Computed values

NO2Zr2 in P-3m1 by r²SCAN => volume 11.8 Å^3/atom
lutetium aluminum garnet (Al5Lu3O12) by r²SCAN => net magnetization 0.00 μ_B/atom
CuMg2O3 in C2/m by HSE06 (on a learned potential's structures, which DFT didn't relax again where its forces were small, with any size correction from that potential's own relaxations, and in HSE06's lattice) => E_m(V_O) along the lowest-barrier path (HSE06) 1.72 eV
Ge4Ir4O5 in P-1 by r²SCAN => ρ 8.73 g cm⁻³, energy relative to the most stable decomposition products 291 meV atom⁻¹, E_coh 5.31 eV per atom, Fermi-level density of states 0.34 per eV per atom
Bi2CaO6 in I4/m by r²SCAN (remark: with most of the surface rearranged) => ⟨γ⟩_Wulff 0.55 J m-2, fraction of the Wulff shape covered by the predominant {hkl} family 39 %, flatness of the crystal's equilibrium form 1, elongation ratio of the Wulff shape 1.37, Wulff shape sphericity Ψ 0.90, formation energy at a particle size of 5 nm -1.305 eV per atom
Cl3F13Ge4Sn4 in P1 by r2SCAN+rVV10 => volume 18.3 Å^3/atom
AgClIr2P2 in P4/nmm by r²SCAN => elastic modulus 65 GPa
α′-P4Se3 by r2SCAN+rVV10 => volume 26.6 Å^3/atom
Ge40Sb7 in P31m by r2SCAN+rVV10 => elastic shear modulus 36 GPa, elastic modulus 91 GPa
GeSiW in P4/nmm by r²SCAN => compression modulus 200 GPa
Pd2Sc in P6222 by PBEsol => ρ 8.84 g cm⁻³, energy relative to the most stable decomposition products 46 meV atom⁻¹, Fermi-level density of states 0.46 per eV per atom
Ba2La3As2S3 in I4/mmm by r²SCAN => volume 30.1 Å^3/atom